Calculated properties

1. InGa2AlP4 (space group Cm), +1% biaxial strain in the (010) plane: PBE longest distance from P to its first shell of neighbours 2.579 Å, strain normal to the (010) plane -0.543 %
2. GaAlPAs (space group #25), ε_[010] = -2.4%, uniaxial: PBEsol longest distance from P to its first shell of neighbours 2.377 Å, mean transverse strain 0.587 %
3. Ta2Nb2AsP3 (space group #5), ε_[010] = -3%, uniaxial: PBEsol longest distance from P to its first shell of neighbours 2.554 Å, mean transverse strain 0.791 %
4. B4N3P (space group #8), (001)-plane biaxial strain: -1.5%: PBEsol longest distance from P to its first shell of neighbours 1.845 Å, strain normal to the (001) plane 0.778 %
5. MnCoP (space group #62), (001)-plane biaxial strain: -0.75%: PBE longest distance from P to its first shell of neighbours 2.507 Å, strain normal to the (001) plane 0.531 %
6. monoclinic WP2, ε_[010] = +1.6%, uniaxial: PBEsol longest distance from P to its first shell of neighbours 2.762 Å, mean transverse strain -0.273 %
7. Ta3Nb3As2P4 (space group #8), (001)-plane biaxial strain: -3%: PBE longest distance from P to its first shell of neighbours 2.563 Å, strain normal to the (001) plane 2.755 %
8. In5P4As (space group #44), ε_[010] = -3%, uniaxial: PBE longest distance from P to its first shell of neighbours 2.586 Å, mean transverse strain 0.790 %
9. InGa5P6 (space group #8), (001)-plane biaxial strain: +3%: PBE longest distance from P to its first shell of neighbours 2.577 Å, strain normal to the (001) plane -2.415 %
10. BPS4 (space group #23): r2SCAN+D3(BJ) longest distance from P to its first shell of neighbours 2.038 Å
11. NiPS3 (space group #12), (001)-plane biaxial strain: +1%: r2SCAN+rVV10 longest distance from P to its first shell of neighbours 2.158 Å, strain normal to the (001) plane -0.373 %
12. In5GaAs2P4 (space group #1), ε_[010] = -2%, uniaxial: PBEsol longest distance from P to its first shell of neighbours 2.562 Å, mean transverse strain 0.548 %
13. Nb3AsP2 (space group #5), (001)-plane biaxial strain: -0.8%: r2SCAN longest distance from P to its first shell of neighbours 2.587 Å, strain normal to the (001) plane 0.336 %
14. GaAl3P2As2 (space group Pm), +1% biaxial strain in the (001) plane: PBE longest distance from P to its first shell of neighbours 2.430 Å, strain normal to the (001) plane -0.542 %
15. BiP6 (space group #12), ε_[001] = +1%, uniaxial: PBEsol longest distance from P to its first shell of neighbours 2.899 Å, mean transverse strain -0.158 %
16. B2NP (space group #35), external pressure of 3 GPa: PBE+D3(BJ) longest distance from P to its first shell of neighbours 1.848 Å, change in volume -7.866 %